Computed values

formula	symmetry	method	result
La3Au2In3	P-62m	r²SCAN	imaginary part of the dielectric constant due to interband transitions at 3 eV 9.8; imaginary part of the dielectric constant due to interband transitions at 5 eV 5.7
Pd6CuZn	P4/mmm	r²SCAN	electronic DOS at the Fermi energy 1.07 per eV per atom
CeU4O10	I4/mmm	r2SCAN+U	saturation magnetisation μ_0M_s 0.46 T; spin polarization P at the Fermi energy 100 %
TlCdVBr6	C2	r2SCAN+U+rVV10	magnitude of the V quadrupole coupling constant 7.93 MHz; maximum vanadium nuclear quadrupole resonance (NQR) frequency 1.56 MHz
MgNiIrAl	F-43m	r²SCAN	density of states at the Fermi level with spin-orbit coupling 0.38 per eV per atom; cohesive energy with SOC 4.65 eV per atom
Mg4RhPt	C2/m	r²SCAN	unscreened Drude plasma frequency ħω_p 4.90 eV; minimum principal-axis bare plasma energy ħω_p,min 4.08 eV; lowest plasmon excitation energy 9.89 eV; plasmonic quality factor −ε_1/ε_2 at 633 nm 0.61; solar absorptance at zero transmittance 36 %; luminous transmittance of a 10 nm thick film 33 %
NdCu4Al8	I4/mmm	r²SCAN	optical dielectric constant (real part, 633 nm) -2.8; imaginary part of the dielectric constant at a wavelength of 633 nm 32
BaMg2NiZn	P4/mmm	r²SCAN	Ba 5d partial density of states at the Fermi level per eV per Ba atom 1.20; Ni 3d partial density of states at the Fermi level per eV per Ni atom 0.35; Zn 3d partial density of states at the Fermi level per eV per Zn atom 0.005
MgMn2S4	I4_1/amd	r²SCAN	m_e* 0.61 m0
RaThN2	P6_3/mmc	r²SCAN	volume 20 Å3/atom
Mg6AgZn	I4/mmm	r²SCAN	electronic DOS at the Fermi energy 0.30 per eV per atom
Y2Ru2In	P4/mbm	r²SCAN	imaginary part of the dielectric constant due to interband transitions at 3 eV 19; imaginary part of the dielectric constant due to interband transitions at 5 eV 5.9